{"compound": "pair of neutral N and K atoms in vacuum", "system": "head-on impact, CM-frame energies, lowest electronic state obtained", "method": "scalar-relativistic PBE0", "remark": "not checked against measurements", "distance of closest approach (at 1000 eV) [Å]": 0.3339, "distance of closest approach (at 3000 eV) [Å]": 0.2021}